1. Hf2Zr2S7Te [Pm], Cl substituting for S (site 3 of 7), 1 in 14: BEEF-vdW density of states N(E) averaged over approximately EF ± 0.4 eV 0.289 states/eV per atom
2. Mg2RhAu [Fm-3m], (110) surface, 8.9 Å film: HSE06 theoretical band gap Eg 0.00 eV
3. KAsSe2 [Cc], I at the Se position (site 2 of 4), 1 of 16 replaced: PBEsol+D3(BJ) (remark: doubtful: it includes the strain energy of another functional's geometry) energy of substitution -0.13 eV
4. Pb2Tl2Se3 [C2/m]: r2SCAN formation enthalpy -0.56 eV atom⁻¹
5. MoNbO4 [I-4m2], neutral O vacancy (next to 1 Mo and 2 Nb), 30-site supercell, all Δμ = 0 relative to the elemental phases: SOGGA11 (remark: doubtful: it includes the strain energy of another functional's geometry) formation enthalpy 4.18 eV
6. ferroelectric lithium niobate [R3c], Rh at the Li position, 1 of 14 replaced: r2SCAN unit-cell edge length a 5.153 angstrom, c-axis lattice parameter 13.94 angstrom, ⟨dNN⟩ (dopant site, 6-fold coordination) 2.258 angstrom, atomic volume change ΔΩ/Ω0 0.978 %
7. Sc4AgZn [P4/mmm]: PET-MAD-S 1.6 (machine-learned potential) average volume per atom 21.4 Å³/atom
8. Pd3V2 [Cmcm], (100)-oriented surface, thickness t = 13.5 Å: MEAM (force field) surface energy 2.06 J/m^2
9. AlCuNi2 [I-4m2], (100)-oriented surface, thickness t = 5.3 Å: optB88-vdW density of states N(E) averaged over approximately EF ± 0.2 eV 0.760 states/eV per atom
10. Al2Ga5N5As2 [Cm]: r2SCAN mean bond length at the As site for 4-fold coordination 2.352 angstrom
11. SrCa2PbTe4 [P2/m], Bi substituting for Te (next to 3 Ca, 1 Pb and 2 Sr), 1 in 16: r2SCAN+rVV10 total magnetization of the cell 1 μB, maximum site-projected spin moment 0.429 μB
12. CaRbCsCl4, (100)-oriented film, about 8 Å thick, with barium in place of the outermost calcium: PBEsol E_vac − E_CBM 1.65 eV
13. BaSe [Pm-3m]: HSE06 unit-cell edge length a 3.966 angstrom, density ρ 5.758 g/cm^3, mean nearest-neighbor separation 3.435 angstrom, mean bond length at the Se site for 8-fold coordination 3.435 angstrom [experiment: BaSe (cubic, Fm-3m): density 5.02 g/cm³ (298 K)]
14. Au2Ti3Zr3 [Pmm2], neutral Au vacancy (site 1 of 2), 32-site supercell, all Δμ = 0 relative to the elemental phases: WC (remark: doubtful: it includes the strain energy of another functional's geometry) formation enthalpy 4.41 eV
15. HfY2P3 [I4/mmm], neutral Hf vacancy, 30-site supercell, all Δμ = 0 relative to the elemental phases: PBEsol formation enthalpy 4.08 eV
16. SnAl5Sr2Ba3 [P-6m2], neutral antisite Sn on the Al sublattice (4-fold site), 33-site supercell, all Δμ = 0 relative to the elemental phases: PBEsol formation enthalpy -0.51 eV
17. lutetium(III) telluride [Fddd], (001)-oriented surface, thickness t = 12.6 Å: HSE06 theoretical band gap Eg 1.83 eV
18. CuPdCa2P2 [P-6m2], neutral Ca vacancy, supercell size: 24 atoms: r2SCAN density of states N(E) averaged over approximately EF ± 0.4 eV 0.422 states/eV per atom
19. NbMo8 [I4/mmm], (110) surface, 13.3 Å film: LDA density of states N(E) averaged over approximately EF ± 0.2 eV 0.755 states/eV per atom
20. Nb5Al3 [I4/mcm]: r2SCAN density of states N(E) averaged over approximately EF ± 0.4 eV 0.682 states/eV per atom
21. TiHfSe4 [Imma]: HISS theoretical band gap Eg 0.49 eV
22. FeHf6Ge2 [P31m], neutral antisite Fe on the Ge sublattice, supercell size: 27 atoms: r2SCAN+rVV10 density of states N(E) averaged over approximately EF ± 0.4 eV 0.921 states/eV per atom
23. MoNi2Si2 [P4/mbm]: HSE06 theoretical band gap Eg 0.00 eV
24. Mo3TiS6Se2 [Pmm2], neutral Se vacancy, 48-site supercell, all Δμ = 0 relative to the elemental phases: OFR2 (remark: doubtful: it includes the strain energy of another functional's geometry) formation enthalpy 2.88 eV